We ran PBEsol ΔSCF on r2SCAN+rVV10 geometries on a C atom (bonded to 2 F, and to 2 Si of the surface) of intact adsorbed CF2 on clean NiSi(010) (Pnma setting, b the shortest axis) (areal coverage of 0.89 per square nanometer) (remark: its lab check passed, but had no case like this; the thin slab distorts; the surface is metastable, as it has a lower form; at best metastable, as a reacted form is lower; a bond of the surface opens) and found that its core-level C 1s binding energy (from the Fermi level, calibrated to one measured line) is 287.05 eV.

When cubic Al (space group Fm-3m, No. 225) (compressive loading in the [110] direction, uniaxial stress state) is calculated with r²SCAN (remark: past the first instability in r2SCAN), the true compressive stress (at 14% compressive strain) is 39.3 GPa, the true compressive stress (at 16% compressive strain) is 50.3 GPa, the true compressive stress (at 18% compressive strain) is 63.2 GPa, the true compressive stress (at 20% compressive strain) is 78.3 GPa, the true compressive stress (at 22% compressive strain) is 96.0 GPa and the true compressive stress (at 24% compressive strain) is 116.4 GPa.

When the etch step Cl(g) → Cl (on its neighbour Si), with none of the surface's bonds parted (the first reaction of Cl• near the Si-Si back bond of (*Si)2SiCl2; once the site has reacted with 1 HCl) on Si(100)-(2×1) surface with every surface dimer terminated by one H per atom (1.18 nm² supercell) is calculated with RPBE//r2SCAN+rVV10 (remark: not checked against measurements; a structure isn't fully relaxed; its electronic state is in doubt; without the halogen atom's spin-orbit coupling), the reaction energy (from the separated reactants to the product) is -0.99 eV.

When the gas-phase dissociative electron attachment e⁻ + AsH(vinyl) → AsH⁻ + C2H3 is calculated with PBE0-D3(BJ)//ωB97X-D3(BJ) (remark: not checked against measurements), the thermochemical threshold energy at 0 K is 2.00 eV.

We ran ωB97M(2)//PBE0-D3(BJ) on the gas-phase reaction Nb(NtBu)(OEt)3 → Nb(NtBu)(OEt)2 + OEt (remark: not checked against measurements) and found that its bond dissociation enthalpy at 298 K is 445.7 kJ/mol.

We ran transition-state theory on r2SCAN+rVV10 on the reaction Hf(OtBu)4 → Hf(OtBu)3* + OtBu* (Hf(OtBu)4 = tetrakis(tert-butoxo)hafnium) at a full inhibitor layer of butylphosphonic acid (bound by BuPO3H2 → PC4H10O3* + ½ H2; 5.4 per nm²) on Cu(111) (clean surface) (in-plane cell area 1.48 nm², pressure of the gas 10 Pa) (remark: not checked against measurements; a structure isn't fully relaxed; a surface atom is drawn up, over an unknown barrier; from a constrained structure, not a true saddle; its electronic state is in doubt; with estimated vibrations) and found that its log10 of the prefactor of the reaction from the adsorbed state in s⁻¹ (250 °C) is 12.7 and its log10 of the rate constant of the reaction from the adsorbed state in s⁻¹ (250 °C) is -30.2.

We ran HSE06 on r2SCAN geometries on an O atom (bonded to 3 Ga; 2.90 Å from the defect) at interstitial H (charge -1; as H on metal; nearest metals Ga at 1.6 Å, Ga at 2.6 Å, Ga at 3.1 Å, Ga at 3.2 Å and Ga at 3.3 Å) in amorphous InGaO_x (In/Ga = 1/5) (remark: such values missed their lab check; a learned potential made the glass; usually not the lowest form at this charge) and found that its quadrupole coupling C_Q of ¹⁷O is 4.74 MHz.

When the reaction N-H* + BuCHCH2 → N-(BuCHCH2·H)* (BuCHCH2 = 1-hexene) on a-Si3N4 slab terminated by NH2 (4.3 nm⁻²) and NH (4.3 nm⁻²) (in-plane cell area 1.16 nm², pressure of the gas 10 Pa) is calculated with transition-state theory on ωB97M-V//r2SCAN+rVV10 (remark: r2SCAN+rVV10 missed its lab check on sticking probabilities; its edge-sharing tetrahedra may be unusually reactive; one patch of a glass that a learned potential made; the slab has a lower form), the log10 of the net rate per site in s⁻¹, ignoring competing reactions (150 °C) is -22.3, the log10 of the net rate per site in s⁻¹, ignoring competing reactions (250 °C) is -18.4, the log10 of the net rate per site in s⁻¹, ignoring competing reactions (350 °C) is -15.8 and the log10 of the net rate per site in s⁻¹, ignoring competing reactions (450 °C) is -13.9.